Calculated properties

When interstitial F in 4H-SiC (P63mc) (4H polytype, charge +1, no free-carrier scattering, 1e20 defects/cm³) is calculated with r2SCAN + T-matrix and Boltzmann transport (remark: this method missed its lab check on dopants that give free carriers; the defect's scattering is probably a little low; rough, as an atom is too loosely held to be harmonic), the κ_lat perpendicular to c at room temperature is 261 W/(m·K) and the κL ∥ c at room temperature is 221 W/(m·K).

We ran r2SCAN + T-matrix and Boltzmann transport on a K(In) center in rhombohedral GaInZnO4 (R3m) (ordered host, 1×10²⁰ defects per cm³ in charge state -2, excluding free-carrier scattering) (remark: this method missed its lab check on dopants that give free carriers; the defect's scattering is probably a little low; the real, disordered material conducts heat much less well) and found that its κ_lat perpendicular to c at room temperature is 23.4 W/(m·K) and its κL ∥ c at room temperature is 15.7 W/(m·K).

We ran PBEsol (partly with r2SCAN force constants) + T-matrix and Boltzmann transport on W on In's site in zinc-blende InAs (F-43m) (charge +1, 2 unpaired electrons, no free-carrier scattering) (remark: the same calculation in r2SCAN missed its lab check on dopants that give free carriers; the defect's scattering is probably a little low; leaves out scattering by the defect's spin or reorientation; the host's gap nearly or wholly closes in this functional) and found that its κph (T = 300 K, n_def = 1 × 10¹⁷ cm⁻³) is 20.8 W/(m·K), its κph (T = 300 K, n_def = 1 × 10¹⁸ cm⁻³) is 20.7 W/(m·K), its lattice thermal conductivity κl (300 K, 1e19 defects/cm³) is 19.6 W/(m·K), its κ_latt(300 K) at a defect concentration of 1×10²⁰ cm⁻³ is 14.1 W/(m·K) and its κph (T = 300 K, n_def = 1 × 10²¹ cm⁻³) is 6.83 W/(m·K).

When a La(Be) center in wurtzite BeO (defects of charge +1 at 1×10²⁰ cm⁻³, no scattering by free electrons or holes, mean over crystal directions) is calculated with r2SCAN + T-matrix and Boltzmann transport (remark: this method missed its lab check on dopants that give free carriers; the defect's scattering is probably a little low), the lattice thermal conductivity κL at room temperature including only the force-constant perturbation of the defect is 131 W/(m·K).

When Zn on In's site in bixbyite In2O3 (Ia-3) (C2-symmetric In site, charge +3, 2 unpaired electrons, no free-carrier scattering) is calculated with HSE06 (partly with r2SCAN force constants) + T-matrix and Boltzmann transport (remark: the same calculation in r2SCAN missed its lab check on dopants that give free carriers; the defect's scattering is probably a little low; leaves out scattering by the defect's spin or reorientation; rough, as an atom is too loosely held to be harmonic), the κph (T = 300 K, n_def = 1 × 10¹⁷ cm⁻³) is 12.7 W/(m·K), the κph (T = 300 K, n_def = 1 × 10¹⁸ cm⁻³) is 12.7 W/(m·K), the lattice thermal conductivity κl (300 K, 1e19 defects/cm³) is 11.9 W/(m·K) and the κ_latt(300 K) at a defect concentration of 1×10²⁰ cm⁻³ is 8.57 W/(m·K).

When a Fe(Al) center in sapphire (Al2O3) (charge state +1, 2 unpaired electrons, free-carrier scattering neglected, defect concentration 1 × 10²⁰ cm⁻³) is calculated with r2SCAN + T-matrix and Boltzmann transport (remark: this method missed its lab check on dopants that give free carriers; the defect's scattering is probably a little low; leaves out scattering by the defect's spin or reorientation; the change in the bonds probably reaches beyond the atoms calculated), the κ_lat perpendicular to c at room temperature is 35.0 W/(m·K) and the κL ∥ c at room temperature is 36.5 W/(m·K).

When C on Zn's site in zinc-blende ZnSe (F-43m) (neutral, 1e20 defects/cm³) is calculated with r2SCAN + T-matrix and Boltzmann transport (remark: this method missed its lab check), the lattice thermal conductivity (T = 300 K, boundary mean free path Λb = 20 nm) is 3.23 W/(m·K), the lattice thermal conductivity (T = 300 K, boundary mean free path Λb = 100 nm) is 5.36 W/(m·K) and the lattice thermal conductivity (T = 300 K, boundary mean free path Λb = 1000 nm) is 7.75 W/(m·K).

When a Se(C) center in cubic C (Fd-3m) (+1 charge state with 1 unpaired e⁻, excluding scattering by free carriers) is calculated with r2SCAN + T-matrix and Boltzmann transport (remark: this method missed its lab check on dopants that give free carriers; leaves out scattering by the defect's spin or reorientation), the κph (T = 300 K, n_def = 1 × 10¹⁷ cm⁻³) is 2300 W/(m·K), the κph (T = 300 K, n_def = 1 × 10¹⁸ cm⁻³) is 2040 W/(m·K), the lattice thermal conductivity κl (300 K, 1e19 defects/cm³) is 1210 W/(m·K) and the κ_latt(300 K) at a defect concentration of 1×10²⁰ cm⁻³ is 376 W/(m·K).

When a Cr(Ge) center in diamond-cubic Ge (Fd-3m) (charge-neutral, N↑ − N↓ = 2) is calculated with HSE06 (partly with r2SCAN force constants) + T-matrix and Boltzmann transport (remark: the same calculation in r2SCAN missed its lab check; leaves out scattering by the defect's spin or reorientation; from a small supercell, whose images affect the defect strongly), the κph (T = 300 K, n_def = 1 × 10¹⁷ cm⁻³) is 66.4 W/(m·K), the κph (T = 300 K, n_def = 1 × 10¹⁸ cm⁻³) is 65.3 W/(m·K), the lattice thermal conductivity κl (300 K, 1e19 defects/cm³) is 58.5 W/(m·K), the κ_latt(300 K) at a defect concentration of 1×10²⁰ cm⁻³ is 38.4 W/(m·K) and the κph (T = 300 K, n_def = 1 × 10²¹ cm⁻³) is 15.5 W/(m·K).

We ran r2SCAN + T-matrix and Boltzmann transport on a Pt(Zn) center in wurtzite ZnO (P6_3mc) (-1 charge state with 1 unpaired electron, Pt relaxed away from the lattice site, without free-carrier scattering, 1e20 defects per cm³, orientationally averaged) (remark: this method missed its lab check on dopants that give free carriers; the defect's scattering is probably a little low; leaves out scattering by the defect's spin or reorientation) and found that its lattice thermal conductivity κL at room temperature including only the force-constant perturbation of the defect is 25.0 W/(m·K).

When an As(i) center in cubic GaP ([defect] = 1×10²⁰ cm⁻³, q = -1, ignoring scattering from mobile carriers) is calculated with PBEsol (partly with r2SCAN force constants) + T-matrix and Boltzmann transport (remark: the same calculation in r2SCAN missed its lab check on dopants that give free carriers; the defect's scattering is probably a little low; from a small supercell, whose images affect the defect strongly), the lattice thermal conductivity (T = 300 K, boundary mean free path Λb = 20 nm) is 5.27 W/(m·K), the lattice thermal conductivity (T = 300 K, boundary mean free path Λb = 100 nm) is 9.05 W/(m·K) and the lattice thermal conductivity (T = 300 K, boundary mean free path Λb = 1000 nm) is 12.8 W/(m·K).

We ran r2SCAN + T-matrix and Boltzmann transport on a Ni(Hf) center in baddeleyite-type HfO2 (-2 charge state with 2 unpaired electrons, scattering of phonons by free carriers excluded, 1×10^20 cm^-3 defects, axes labelled so that a < b < c) (remark: this method missed its lab check on dopants that give free carriers; the defect's scattering is probably a little low; leaves out scattering by the defect's spin or reorientation; the host's anharmonic force constants fit less well than usual) and found that its lattice contribution to the thermal conductivity parallel to a at room temperature is 11.2 W/(m·K), its phonon thermal conductivity in the b direction at room temperature is 12.4 W/(m·K) and its κ_lat normal to the ab plane at room temperature is 9.70 W/(m·K).

When a Cd(Si) center in β-Si3N4 ([defect] = 1×10²⁰ cm⁻³, q = -2, ignoring scattering from mobile carriers) is calculated with HSE06 (partly with r2SCAN force constants) + T-matrix and Boltzmann transport (remark: the same calculation in r2SCAN missed its lab check on dopants that give free carriers; the defect's scattering is probably a little low; this method makes the pure crystal's conductivity far too high), the κ_lat perpendicular to c at room temperature is 43.1 W/(m·K) and the κL ∥ c at room temperature is 76.4 W/(m·K).

We ran PBEsol (partly with r2SCAN force constants) + T-matrix and Boltzmann transport on P on O's site in alpha-Ga2O3 (R-3c) (charge +5, P relaxed off the site, like an interstitial beside a vacancy, no free-carrier scattering, 1e20 defects/cm³) (remark: the same calculation in r2SCAN missed its lab check on dopants that give free carriers; the defect's scattering is probably a little low) and found that its κ_lat perpendicular to c at room temperature is 9.07 W/(m·K) and its κL ∥ c at room temperature is 9.93 W/(m·K).

We ran PBEsol (partly with r2SCAN force constants) + T-matrix and Boltzmann transport on Ir on Ga's site in zinc-blende GaAs (F-43m) (charge +1, 1 unpaired electron, no free-carrier scattering, 1e20 defects/cm³) (remark: the same calculation in r2SCAN missed its lab check on dopants that give free carriers; leaves out scattering by the defect's spin or reorientation; rough, as its electronic state depends on the k-points) and found that its phonon thermal conductivity at room temperature with the defect's mass mismatch but unchanged force constants is 22.4 W/(m·K).

When a C(i) center in zinc-blende BN (1 × 10²⁰ cm⁻³ defects in the -1 charge state, 1 unpaired electron each, excluding scattering by free carriers) is calculated with HSE06 (partly with r2SCAN force constants) + T-matrix and Boltzmann transport (remark: the same calculation in r2SCAN missed its lab check on dopants that give free carriers; the defect's scattering is probably a little low; leaves out scattering by the defect's spin or reorientation; from a small supercell, whose images affect the defect strongly), the lattice thermal conductivity (T = 300 K, boundary mean free path Λb = 20 nm) is 56.5 W/(m·K), the lattice thermal conductivity (T = 300 K, boundary mean free path Λb = 100 nm) is 135 W/(m·K) and the lattice thermal conductivity (T = 300 K, boundary mean free path Λb = 1000 nm) is 245 W/(m·K).

When an Al(Sn) center in rutile SnO2 (uncharged, 1 unpaired spin per defect, 1×10^20 defects per cm³, mean over directions) is calculated with PBEsol (partly with r2SCAN force constants) + T-matrix and Boltzmann transport (remark: the same calculation in r2SCAN missed its lab check; leaves out scattering by the defect's spin or reorientation; sensitive to a small gap between the defect's levels), the phonon thermal conductivity at room temperature with the defect's mass mismatch but unchanged force constants is 33.4 W/(m·K) and the lattice thermal conductivity κL at room temperature including only the force-constant perturbation of the defect is 27.5 W/(m·K).

When a Sb(Mg) center in cubic MgO (Fm-3m) ([defect] = 1×10²⁰ cm⁻³, q = -1, ignoring scattering from mobile carriers) is calculated with HSE06 (partly with r2SCAN force constants) + T-matrix and Boltzmann transport (remark: the same calculation in r2SCAN missed its lab check on dopants that give free carriers; the defect's scattering is probably a little low; may not be converged in the phonon mesh), the lattice thermal conductivity (T = 300 K, boundary mean free path Λb = 20 nm) is 13.4 W/(m·K), the lattice thermal conductivity (T = 300 K, boundary mean free path Λb = 100 nm) is 17.9 W/(m·K) and the lattice thermal conductivity (T = 300 K, boundary mean free path Λb = 1000 nm) is 20.4 W/(m·K).

When C on In's site in zinc-blende InP (F-43m) (charge -1, C relaxed off the site, no free-carrier scattering) is calculated with PBEsol (partly with r2SCAN force constants) + T-matrix and Boltzmann transport (remark: the same calculation in r2SCAN missed its lab check on dopants that give free carriers; the defect's scattering is probably a little low; rough, as its electronic state depends on the k-points; the force constants are rough), the κph (T = 300 K, n_def = 1 × 10¹⁷ cm⁻³) is 50.8 W/(m·K), the κph (T = 300 K, n_def = 1 × 10¹⁸ cm⁻³) is 47.8 W/(m·K), the lattice thermal conductivity κl (300 K, 1e19 defects/cm³) is 34.0 W/(m·K), the κ_latt(300 K) at a defect concentration of 1×10²⁰ cm⁻³ is 16.0 W/(m·K) and the κph (T = 300 K, n_def = 1 × 10²¹ cm⁻³) is 6.63 W/(m·K).

When an Al(i) center in tetragonal GeO2 ([defect] = 1×10²⁰ cm⁻³, q = +3, ignoring scattering from mobile carriers) is calculated with PBEsol (partly with r2SCAN force constants) + T-matrix and Boltzmann transport (remark: the same calculation in r2SCAN missed its lab check on dopants that give free carriers; the defect's scattering is probably a little low), the κ_lat perpendicular to c at room temperature is 21.5 W/(m·K) and the κL ∥ c at room temperature is 39.8 W/(m·K).

When Hf on Ga's site in zinc-blende GaSb (F-43m) (charge +1, no free-carrier scattering, 1e20 defects/cm³) is calculated with r2SCAN + T-matrix and Boltzmann transport (remark: this method missed its lab check on dopants that give free carriers), the phonon thermal conductivity at room temperature with the defect's mass mismatch but unchanged force constants is 22.0 W/(m·K).

We ran r2SCAN + T-matrix and Boltzmann transport on a Ti(i) center in wurtzite AlN (P6_3mc) (orientation-averaged, defect charge +2, spin moment 2 μB, neglecting scattering by free electrons and holes) (remark: this method missed its lab check on dopants that give free carriers; the defect's scattering is probably a little low; leaves out scattering by the defect's spin or reorientation) and found that its κph (T = 300 K, n_def = 1 × 10¹⁷ cm⁻³) is 344 W/(m·K), its κph (T = 300 K, n_def = 1 × 10¹⁸ cm⁻³) is 337 W/(m·K), its lattice thermal conductivity κl (300 K, 1e19 defects/cm³) is 286 W/(m·K), its κ_latt(300 K) at a defect concentration of 1×10²⁰ cm⁻³ is 151 W/(m·K) and its κph (T = 300 K, n_def = 1 × 10²¹ cm⁻³) is 53.5 W/(m·K).

When a Mo(B) center in zinc-blende BP (1 × 10²⁰ cm⁻³ neutral defects, each with 1 unpaired spin) is calculated with r2SCAN + T-matrix and Boltzmann transport (remark: this method missed its lab check; leaves out scattering by the defect's spin or reorientation; rough, as its electronic state depends on the k-points), the phonon thermal conductivity at room temperature with the defect's mass mismatch but unchanged force constants is 149 W/(m·K) and the lattice thermal conductivity κL at room temperature including only the force-constant perturbation of the defect is 191 W/(m·K).

When H on O's site in monoclinic ZrO2 (P21/c) (threefold O site, charge -1, no free-carrier scattering, averaged over directions) is calculated with HSE06 (partly with r2SCAN force constants) + T-matrix and Boltzmann transport (remark: the same calculation in r2SCAN missed its lab check on dopants that give free carriers; the defect's scattering is probably a little low; the change in the bonds probably reaches beyond the atoms calculated; the host's anharmonic force constants fit less well than usual), the κph (T = 300 K, n_def = 1 × 10¹⁷ cm⁻³) is 10.6 W/(m·K), the κph (T = 300 K, n_def = 1 × 10¹⁸ cm⁻³) is 10.6 W/(m·K), the lattice thermal conductivity κl (300 K, 1e19 defects/cm³) is 10.4 W/(m·K), the κ_latt(300 K) at a defect concentration of 1×10²⁰ cm⁻³ is 9.12 W/(m·K) and the κph (T = 300 K, n_def = 1 × 10²¹ cm⁻³) is 5.46 W/(m·K).

When a Se(Si) center in diamond cubic Si (charge state 0, 1×10²⁰ defects per cm³) is calculated with HSE06 (partly with r2SCAN force constants) + T-matrix and Boltzmann transport (remark: the same calculation in r2SCAN missed its lab check; rough, as its electronic state depends on the k-points; the force constants are rough), the lattice thermal conductivity (T = 300 K, boundary mean free path Λb = 20 nm) is 12.5 W/(m·K), the lattice thermal conductivity (T = 300 K, boundary mean free path Λb = 100 nm) is 21.8 W/(m·K) and the lattice thermal conductivity (T = 300 K, boundary mean free path Λb = 1000 nm) is 32.6 W/(m·K).

We ran PBEsol (partly with r2SCAN force constants) + T-matrix and Boltzmann transport on a Mo(In) center in wurtzite InN (P6_3mc) (defects of charge +3 at 1×10²⁰ cm⁻³, no scattering by free electrons or holes, mean over crystal directions) (remark: the same calculation in r2SCAN missed its lab check on dopants that give free carriers; the defect's scattering is probably a little low; the change in the bonds probably reaches beyond the atoms calculated; from a small supercell, whose images affect the defect strongly; the host's gap nearly or wholly closes in this functional) and found that its lattice thermal conductivity (T = 300 K, boundary mean free path Λb = 20 nm) is 8.33 W/(m·K), its lattice thermal conductivity (T = 300 K, boundary mean free path Λb = 100 nm) is 16.7 W/(m·K) and its lattice thermal conductivity (T = 300 K, boundary mean free path Λb = 1000 nm) is 30.8 W/(m·K).

We ran r2SCAN + T-matrix and Boltzmann transport on a Cr(Ga) center in wurtzite GaN (defect conc. 1E20/cm³, zero charge, 3 unpaired e⁻) (remark: this method missed its lab check; leaves out scattering by the defect's spin or reorientation) and found that its κ_lat perpendicular to c at room temperature is 122 W/(m·K) and its κL ∥ c at room temperature is 139 W/(m·K).

We ran PBEsol (partly with r2SCAN force constants) + T-matrix and Boltzmann transport on a Ta(Al) center in zinc-blende AlSb (charge-neutral, N↑ − N↓ = 2) (remark: the same calculation in r2SCAN missed its lab check; leaves out scattering by the defect's spin or reorientation) and found that its κph (T = 300 K, n_def = 1 × 10¹⁷ cm⁻³) is 40.6 W/(m·K), its κph (T = 300 K, n_def = 1 × 10¹⁸ cm⁻³) is 39.2 W/(m·K), its lattice thermal conductivity κl (300 K, 1e19 defects/cm³) is 32.0 W/(m·K), its κ_latt(300 K) at a defect concentration of 1×10²⁰ cm⁻³ is 17.4 W/(m·K) and its κph (T = 300 K, n_def = 1 × 10²¹ cm⁻³) is 6.40 W/(m·K).